Simulation summary

r2SCAN predicts that Sr4NiOsO8(010) surface (Cmmm, orthorhombic) has a surface formation energy of 0.8 J/m2.
r2SCAN+rVV10 predicts that K2Ba5F12(2-10) surface (P1, triclinic) has a surface formation energy of 0.4 J/m2.
r2SCAN+U gives Mn2Cr5SbO12(0001) surface (P-3m1, trigonal) (remark: may be polar) a surface formation energy of 0.9 J/m2.
r2SCAN gives CsScTe2(10-11) surface (R-3m, rhombohedral) a surface formation energy of 0.3 J/m2.
rev-vdW-DF2 gives Cu2Te3(20-1) surface (C2/m, monoclinic) a surface formation energy of 0.4 J/m2.
r2SCAN predicts that Mn2Fe3GeSi2(001) surface (Cmcm, orthorhombic) has a surface formation energy of 1.6 J/m2.
r2SCAN predicts that Nb4CoGa(310) surface (P4/mcc, tetragonal) (spin polarisation off) has a surface formation energy of 2.6 J/m2.
r2SCAN+U predicts that KNiH9C2O10(010) surface (P-1, triclinic) (remark: may be polar) has a surface formation energy of 0.5 J/m2.
r2SCAN predicts that YTh2(11-22) surface (P6/mmm, hexagonal) has a surface formation energy of 1.2 J/m2.
r2SCAN+rVV10 gives the (010) surface of PdSiSe (Pca21) a surface formation energy of 0.7 J/m2.
r2SCAN+rVV10 gives BaHgSe2(001) surface (I4/mcm, tetragonal) a surface formation energy of 0.5 J/m2.
r2SCAN predicts that Fe3Ni(110) surface (Cmmm, orthorhombic) has a surface formation energy of 2.5 J/m2.
r2SCAN+rVV10 predicts that Cd4ZnBe3S8(100) surface (Pc, monoclinic) has a surface formation energy of 0.6 J/m2.
r2SCAN predicts that Ti2TcFe(102) surface (P4/mmm, tetragonal) has a surface formation energy of 2.7 J/m2.
r2SCAN predicts that the (11-21) surface of KWO3 (P63/mmc) has a surface formation energy of 0.8 J/m2.
r2SCAN gives WMo2Ni3Pd3(310) surface (Pmmn, orthorhombic) (spin polarisation off) a surface formation energy of 2.2 J/m2.